Computed values

According to HSE06, triclinic ZrTi3O8 (space group #1) (+1% equibiaxial strain in (001)) has a calculated band gap of 3.85 eV. In the lab, CoFe (Pm-3m) shows a saturation moment per atom of 2.35 μB (CuZn type, 0 K, ordered state). According to PBE, B2 CoFe (space group Pm-3m) has a net moment of 2.27 μB per atom.